Simulation summary

According to r2SCAN on HSE06 geometries, a substitutional Mo impurity (Mo_{Si}) in diamond cubic silicon (charge -1, spin 1/2, about D2d symmetry, nucleus: Si with 4 Si at 2.35 to 2.36 Å, 7.71 Å from the atom with the most spin, mean of 4 alike) (remark: the isotropic part lacks core polarization) has a ²⁹Si a_iso of -2.18 MHz and a ²⁹Si dipolar hyperfine coupling T (A∥ = a_iso + 2T) of -0.16 MHz.